DFT results

NaTmS2O8(010) surface [#11], 3.4 Å film by HISS -> electron affinity 4.3 eV
Ca2AlGeAs(010) surface [#11], 8.5 Å film by DFT-r2SCAN -> electron affinity 3.1 eV
gamma-MnSe(10-10) surface, 14.3 Å film by SCAN+rVV10 (remark: not the ground state) -> electron affinity 4.0 eV
Na2Li2SrP2(11-20) surface [#166], 11.1 Å film by HSE12s -> electron affinity 2.4 eV
Cd3ZnS3Se(010) surface [#8], 10.2 Å film by HLE16 -> electron affinity 4.5 eV
BaZnP(100) surface [#12], 11.4 Å film by r²SCAN+SOC -> electron affinity 2.8 eV
SiAs, isolated sheet by mBEEF -> electron affinity 3.8 eV
ZnInGeAs3 [Cm], (010) surface, 8.2 Å film by DFT (LDA) -> electron affinity 4.6 eV
PdTe5(100) surface [#10], 5.1 Å film by DFT-HSE06 -> electron affinity 5.0 eV
tetragonal TlS [I4/mcm], (101) surface, 10.2 Å film by HSE06@PBE -> electron affinity 3.4 eV
CsLi2Sb [Pmmn], (100) surface, 19.1 Å film by r²SCAN-L -> electron affinity 2.2 eV
Zn2HfO4 [Pbam], (010) surface, 9.6 Å film by TASK -> electron affinity 1.5 eV